DFT results

Calculations on adsorbed CHC on the (111) surface of molybdenum (supercell area of 1.2 nm²) with rev-vdW-DF2 (remark: the surface itself rearranges) yield a ΔEf per adsorbate at 13.3 nm^-2 vs. CH4(g) and H2(g), mean of 2.88 eV. Calculations on an atomic F adlayer on Si-terminated C49-TiSi2(021) (a < c < b) (supercell area of 1.36 nm²) with r2SCAN+rVV10//rev-vdW-DF2 (remark: not checked against measurements; the surface itself rearranges; at best metastable in rev-vdW-DF2; may be far too high, as forms that rebuild the surface were set aside) yield a ΔEf per adsorbate at 22.1 nm^-2 vs. F2(g), mean of -4.02 eV. Calculations on adsorbed NH2 on the (10-15) surface of ruthenium (supercell area of 1.35 nm²) with rev-vdW-DF2 (remark: a forced packing, past saturation) yield a ΔEf per adsorbate at 16.2 nm^-2 vs. NH3(g) and H2(g), mean of 0.09 eV. With RPBE//rev-vdW-DF2, we obtain for CH overlayer on tetragonal MoSi2(112) with Si termination (supercell area of 1.24 nm²) (remark: not checked against measurements; the surface itself rearranges; at best metastable in rev-vdW-DF2) a ΔEf per adsorbate at 11.3 nm^-2 vs. CH4(g) and H2(g), mean of 1.88 eV.